Crystal	Case	Method	Remark	Initial-state O 1s core-level binding energy shift relative to the O average in the defect-free film [eV]	Change in the atom's initial-state O 1s binding energy on introducing the defect [eV]
a-InGaZnO₄	O atom (bonded to 2 In and 2 Zn; 2.75 Å from the defect) at an O vacancy holding one H (charge +1; as H on metal; the missing O was bonded to 1 In, 2 Ga and 1 Zn; nearest metals Zn at 2.0 Å, Ga at 2.2 Å, In at 2.3 Å, Zn at 3.3 Å and Ga at 3.4 Å)	r²SCAN	not checked against measurements; a learned potential made the glass; includes a lasting rearrangement of the glass; without the cell's charged background, about 0.2 eV higher per unit of positive charge; with the core hole its sign may differ	-0.18	-0.08